Simulation summary

According to HSE06@PBE, ordered AlAs0.5Sb0.5 (space group R3m) (shear strain of +1.2% between the [0001] and [1-100] directions) has a theoretical bandgap energy of 1.1 eV. At the DFT (PBE) level, BiTaN2Cl2 (space group Cmmm) shows a volume per atom of 19 Å3/atom.